{"formula": "Ti2FeIr9", "sg": "P4/mmm", "xc": "r²SCAN", "DOS(E_F) [per eV per atom]": 0.72}
{"formula": "RhRuLaB₂", "sg": "F222, #22", "xc": "r²SCAN", "DOS(E_F) [per eV per atom]": 0.25}
{"formula": "Pd₂Rh₃Fe₂", "sg": "Cmmm, #65", "xc": "r²SCAN", "DOS(E_F) [per eV per atom]": 0.93}
{"formula": "Ga₄Co₈Fe₃Sc", "sg": "R3̄m, #166", "xc": "r²SCAN", "DOS(E_F) [per eV per atom]": 0.42}
{"formula": "TaZr₅Si₄", "sg": "P4/m, #83", "xc": "r²SCAN", "DOS(E_F) [per eV per atom]": 0.58}
{"formula": "Cu₂Hf₃Ge₃", "sg": "Cmcm, #63", "xc": "r²SCAN", "DOS(E_F) [per eV per atom]": 0.43}
{"formula": "PtRhY₂", "sg": "Pmc2₁, #26", "xc": "r²SCAN", "DOS(E_F) [per eV per atom]": 0.49}
{"formula": "Ga₂IrRuY", "sg": "I4̄m2, #119", "xc": "r²SCAN", "DOS(E_F) [per eV per atom]": 0.24}
{"formula": "Zn₃La", "sg": "Cmcm, #63", "xc": "r²SCAN", "DOS(E_F) [per eV per atom]": 0.82}
{"formula": "Sc4AuS2", "sg": "Cmcm", "xc": "r²SCAN", "DOS(E_F) [per eV per atom]": 0.43}
{"formula": "YAuZn", "sg": "Pnma", "xc": "r²SCAN", "DOS(E_F) [per eV per atom]": 0.61}
{"formula": "BiZnTi₆", "sg": "P6̄m2, #187", "xc": "r²SCAN", "DOS(E_F) [per eV per atom]": 0.60}
{"formula": "AuNb₈", "sg": "I4/mmm, #139", "xc": "r²SCAN", "DOS(E_F) [per eV per atom]": 0.81}
{"formula": "CuPdYSi₂", "sg": "I4̄m2, #119", "xc": "r²SCAN", "DOS(E_F) [per eV per atom]": 0.31}
{"formula": "ZrNi5Si2", "sg": "Immm", "xc": "r²SCAN", "DOS(E_F) [per eV per atom]": 0.63}
{"formula": "IrNi₃B₂", "sg": "C2/m, #12", "xc": "r²SCAN", "DOS(E_F) [per eV per atom]": 0.40}